formula; symmetry; theory; remark; minimum optical phonon frequency ω_min at the Γ point (imaginary modes negative) [cm^-1]
Ti₂CoCu; P4mm; SevenNet-l3i5 (machine-learned potential); doubtful: it relaxed to a cell whose proportions differ from the given one's by over 8%; 157.5